Simulation summary

We ran MACE-MPA-0 (machine-learned potential) on La3Si2N3O4 (space group I-4m2) and found that its GH is 100.3 GPa, its E_VRH is 252.8 GPa, its elastic stiffness c11 is 271.2 GPa, its elastic stiffness c12 is 153.8 GPa, its elastic stiffness c13 is 125.0 GPa and its elastic stiffness c33 is 241.7 GPa.

We ran Stillinger-Weber (force field) on orthorhombic CdHg2Zn3S6 (space group No. 25) and found that its GH is 25.18 GPa, its E_VRH is 67.97 GPa, its Poisson's ratio (Hill) is 0.350, its longitudinal wave velocity of the polycrystalline aggregate is 4.408 km s⁻¹, its transverse wave speed cT in a polycrystalline solid is 2.119 km s⁻¹ and its Debye temperature from elastic constants is 252.1 K.

When monoclinic Ta4V4Al3Sn (space group No. 10) is calculated with MACE-MPA-0 (machine-learned potential), the GH is 77.28 GPa, the E_VRH is 189.3 GPa, the frequency of the highest optical mode at Γ in the computed cell is 440.2 cm^-1, the energy of mixing ΔE_mix (reference states: TaVSn and TaVAl, both in space group Imma) is -12.98 meV/atom, the Poisson's ratio (Hill) is 0.225 and the longitudinal wave velocity of the polycrystalline aggregate is 4.783 km s⁻¹.

We ran PET-OMat-S (machine-learned potential) on orthorhombic HfAgGa (space group No. 38) and found that its GH is 53.62 GPa, its E_VRH is 139.4 GPa, its frequency of the highest optical mode at Γ in the computed cell is 211.4 cm^-1, its Poisson's ratio (Hill) is 0.300, its longitudinal wave velocity of the polycrystalline aggregate is 4.166 km s⁻¹ and its transverse wave speed cT in a polycrystalline solid is 2.226 km s⁻¹.

When orthorhombic Ba2CaS3 (space group No. 71) is calculated with MACE-MPA-0 (machine-learned potential), the GH is 26.52 GPa, the E_VRH is 66.35 GPa, the Poisson's ratio (Hill) is 0.251, the longitudinal wave velocity of the polycrystalline aggregate is 4.622 km s⁻¹, the transverse wave speed cT in a polycrystalline solid is 2.664 km s⁻¹ and the Debye temperature from elastic constants is 282.1 K.

When monoclinic NaInSTe (space group No. 9) is calculated with MACE-MPA-0 (machine-learned potential), the GH is 7.63 GPa, the E_VRH is 20.76 GPa, the Poisson's ratio (Hill) is 0.360, the longitudinal wave velocity of the polycrystalline aggregate is 3.029 km s⁻¹, the transverse wave speed cT in a polycrystalline solid is 1.416 km s⁻¹ and the Debye temperature from elastic constants is 148.8 K.

We ran PBEsol on In5NP2As2 (space group R3m) and found that its GH is 27.38 GPa, its E_VRH is 72.22 GPa, its elastic stiffness c11 is 104.6 GPa, its elastic stiffness c12 is 48.51 GPa, its elastic stiffness c13 is 41.22 GPa and its elastic stiffness c33 is 128.1 GPa.

When Sr2MgSbAs (space group Cmc21) is calculated with PET-OMat-S (machine-learned potential), the GH is 22.40 GPa, the E_VRH is 55.53 GPa, the frequency of the highest optical mode at Γ in the computed cell is 245.7 cm^-1, the energy of mixing ΔE_mix (reference states: Sr2MgSb2 and Sr2MgAs2, both in space group Cmc21) is -2.053 meV/atom, the Poisson's ratio (Hill) is 0.239 and the longitudinal wave velocity of the polycrystalline aggregate is 3.988 km s⁻¹.

When orthorhombic MoPd3 (space group No. 25) is calculated with EAM (force field), the GH is 32.74 GPa, the E_VRH is 91.67 GPa, the Poisson's ratio (Hill) is 0.400, the longitudinal wave velocity of the polycrystalline aggregate is 4.216 km s⁻¹, the transverse wave speed cT in a polycrystalline solid is 1.721 km s⁻¹ and the Debye temperature from elastic constants is 232.2 K.

When tetragonal AgAl7 (space group No. 123) is calculated with PET-OMAD-S (machine-learned potential), the GH is 32.14 GPa, the E_VRH is 85.47 GPa, the elastic stiffness c11 is 119.9 GPa, the elastic stiffness c12 is 65.27 GPa, the elastic stiffness c13 is 65.10 GPa and the elastic stiffness c33 is 122.6 GPa.

When orthorhombic Ba2Ti3MnAs4O2 (space group No. 69) is calculated with r2SCAN (remark: doubtful), the GH is 28.96 GPa, the E_VRH is 77.11 GPa, the frequency of the highest optical mode at Γ in the computed cell is 516.2 cm^-1, the Poisson's ratio (Hill) is 0.331, the longitudinal wave velocity of the polycrystalline aggregate is 4.534 km s⁻¹ and the transverse wave speed cT in a polycrystalline solid is 2.278 km s⁻¹.

When monoclinic AsSeCl (space group No. 12) is calculated with PET-MAD-S 1.6+D3(BJ) (machine-learned potential), the GH is 8.14 GPa, the E_VRH is 21.64 GPa and the Poisson's ratio (Hill) is 0.329.

When monoclinic Na2Hf2O5 (space group No. 12) is calculated with PBEsol, the GH is 21.77 GPa, the E_VRH is 56.49 GPa, the Poisson's ratio (Hill) is 0.297, the longitudinal wave velocity of the polycrystalline aggregate is 3.735 km s⁻¹ and the transverse wave speed cT in a polycrystalline solid is 2.006 km s⁻¹.

When cubic Li2RhSb (space group No. 216) is calculated with SevenNet-0 (machine-learned potential), the GH is 19.74 GPa, the E_VRH is 55.08 GPa, the elastic stiffness c11 is 94.32 GPa, the elastic stiffness c12 is 84.04 GPa, the elastic stiffness c44 is 44.14 GPa and the Poisson's ratio (Hill) is 0.395.

When Be5Ti (space group P6/mmm) is calculated with SevenNet-l3i5 (machine-learned potential), the GH is 78.89 GPa, the E_VRH is 189.9 GPa, the elastic stiffness c11 is 206.5 GPa, the elastic stiffness c12 is 90.84 GPa, the elastic stiffness c13 is 41.90 GPa and the elastic stiffness c33 is 204.4 GPa.

We ran MACE-MPA-0 (machine-learned potential) on TiAl3-type TaPt3 and found that its GH is 113.3 GPa, its E_VRH is 301.5 GPa, its elastic stiffness c11 is 408.6 GPa, its elastic stiffness c12 is 253.5 GPa, its elastic stiffness c13 is 235.2 GPa and its elastic stiffness c33 is 410.7 GPa.